DFT results

sodium monogermanide [No. 15] by r²SCAN+rVV10 -> total magnetic moment per atom 0.00 Bohr magnetons per atom
Na₆MnO₄ [No. 186] by PBEsol+DMFT at 600 K -> magnetic-ion contribution to the states at the poorer edge of that gap 1 %
BaSr₅Sn₃ [No. 44] by DFT-PBE -> formation energy per atom -0.58 eV/atom
zinc(II) sulfide [No. 166] by r²SCAN+rVV10 -> total magnetic moment per atom 0.00 Bohr magnetons per atom
SrAs₂O₆ [No. 162] by DFT-PBE -> average volume per atom 12.9 A^3/atom
Ca₄Rh₇As₆ [No. 229] by DFT-r2SCAN -> average volume per atom 17.1 A^3/atom
Ca₅Fe₃O₈ [No. 22], gap: HSE06, wavelength: 589, thickness: 500 by an independent-particle absorption spectrum (r²SCAN+U, shifted to HSE06's gap) -> Abbe number 29.1
RbTmO₂ [No. 166] by DFT-PBE -> incompressibility 84 GPa
Cs2Ta3O5Cl7 [Amm2], no spin by rev-vdW-DF2 -> theoretical min. direct gap 2.70 eV
BaAlSiH [Pmn21] by r²SCANh -> total magnetic moment per atom 0.00 Bohr magnetons per atom
Yb7Pb3H2 [I4/mmm] by DFT-r2SCAN -> total magnetic moment per atom 0.03 Bohr magnetons per atom
LaCu4Be2 [I4/mmm] by DFT-r2SCAN -> average volume per atom 13.9 A^3/atom